Calculated properties

*MoOI4 → *MoI4 + *O on t-MoSi2(112) (tetragonal phase, Si-terminated) by harmonic transition-state theory on optB88-vdW//rev-vdW-DF2 (remark: the same calculation in rev-vdW-DF2 missed its lab check on barriers; an earlier saddle may be higher) -> log10 of the backward rate constant in s⁻¹ (300 °C, per site at unit coverages) 8.2, log10 of the reaction probability per collision from the gas (300 °C) 0.0
Mo(C2H5)Cl4* fragmentation step giving MoCl4* + C2H5* on an Mo(110) slab by harmonic transition-state theory on optB88-vdW//rev-vdW-DF2 (remark: the same calculation in rev-vdW-DF2 missed its lab check on barriers; only an estimate, as no saddle converged; a reactant or product has no intact minimum) -> log10 of the backward rate constant in s⁻¹ (300 °C, per site at unit coverages) -3.4
H-transfer step from adsorbed C2H6 to the Ir(111) surface, C2H6* → C2H5* + H* by harmonic transition-state theory on RPBE//rev-vdW-DF2 -> log10 of the backward rate constant in s⁻¹ (300 °C, per site at unit coverages) 7.5, log10 of the reaction probability per collision from the gas (300 °C) -10.8
I transfer from adsorbed SiBrI2 to the Si/Ti-terminated C54-TiSi2(131) surface (unit cell with a < b < c) to give SiBrI* and I* by harmonic transition-state theory on r2SCAN+rVV10//rev-vdW-DF2 (remark: the same calculation in rev-vdW-DF2 missed its lab check on barriers; a bond is so stretched that an adsorbate may be little more than its pieces) -> log10 of the backward rate constant in s⁻¹ (300 °C, per site at unit coverages) 0.3
CH2C* → CH2* + C* on Si-terminated TaSi2(10-12) by harmonic transition-state theory on r2SCAN+rVV10//rev-vdW-DF2 (remark: the same calculation in rev-vdW-DF2 missed its lab check on barriers; the surface itself rearranges) -> log10 of the backward rate constant in s⁻¹ (300 °C, per site at unit coverages) 7.7
surface reaction Mo(OH)Cl4(ads) → MoOCl4(ads) + H(ads) on the Mo/N-terminated (001) plane of β-Mo2N by harmonic transition-state theory on r2SCAN+rVV10//rev-vdW-DF2 (remark: the same calculation in rev-vdW-DF2 missed its lab check on barriers) -> log10 of the backward rate constant in s⁻¹ (300 °C, per site at unit coverages) -1.5
decomposition of surface-bound H2 to 2 surface-bound hydrogen atoms on the Ru(0001) facet by harmonic transition-state theory on RPBE//rev-vdW-DF2 (remark: it probably has a faster way to split) -> log10 of the backward rate constant in s⁻¹ (300 °C, per site at unit coverages) 8.0, log10 of the reaction probability per collision from the gas (300 °C) 0.0
elementary step Rh(C2H5)F5* → RhF5* + C2H5* on RhAl(110) with mixed Al/Rh termination by harmonic transition-state theory on RPBE//rev-vdW-DF2 (remark: no saddle, as the path falls straight to the products; a reactant or product has no intact minimum; further bonds break past the saddle) -> log10 of the backward rate constant in s⁻¹ (300 °C, per site at unit coverages) -7.8
*CoH(PF3)4 → *Co(PF3)4 + *H on CoSi2(111) (Si-terminated) by harmonic transition-state theory on RPBE//rev-vdW-DF2 (remark: the surface itself rearranges) -> log10 of the backward rate constant in s⁻¹ (300 °C, per site at unit coverages) 9.3
reaction CO* → C* + O* on Rh(111) precovered with 4.0 CHC per nm², 1.01 nm² surface supercell by harmonic transition-state theory on optB88-vdW//rev-vdW-DF2 (remark: the same calculation in rev-vdW-DF2 missed its lab check on clean surfaces' barriers; the surface itself rearranges; the layer rearranges into a lower form than its reference; the barrier may be too high, as the path starts above the reactants' lowest state; the layer rearranges into a higher form than its reference, and a lower one may exist) -> log10 of the backward rate constant in s⁻¹ (300 °C, per site at unit coverages) -2.9
the reaction CH2CCHCCH* → CH2CCHC* + CH* on Al-terminated θ-CuAl2(001) by harmonic transition-state theory on optB88-vdW//rev-vdW-DF2 (remark: the same calculation in rev-vdW-DF2 missed its lab check on barriers; the surface itself rearranges) -> log10 of the backward rate constant in s⁻¹ (300 °C, per site at unit coverages) -0.4